compound  system  method  result
charge-compensated Ga-doped tetragonal ZrO2 (P42/nmc) with Ga on 6.25% of cation sites and vacancies on 1.56% of O sites  εxx = εyy = -2% referred to the polar phase's (001) plane, this phase's own lowest-energy orientation, one SQS realization, Zr30Ga2O63  r2SCAN+rVV10  Z*(Ga), mean 3.33 e; Z*(Zr), mean 5.41 e; Z*(O), mean -2.68 e
Sc-doped wurtzite GaN with Sc on 16.7% of cation sites, confined to alternate (0001) planes  fully relaxed Ga40Sc8N48 supercell  r2SCAN+rVV10  mean Born effective charge of gallium at right angles to the c axis 2.68 e; mean transverse (Born) effective charge Z*T of Ga for displacement and polarization along c 2.78 e; mean Born effective charge of scandium at right angles to the c axis 3.04 e; mean transverse (Born) effective charge Z*T of Sc for displacement and polarization along c 3.21 e; mean Born effective charge of nitrogen at right angles to the c axis -2.74 e; mean transverse (Born) effective charge Z*T of N for displacement and polarization along c -2.85 e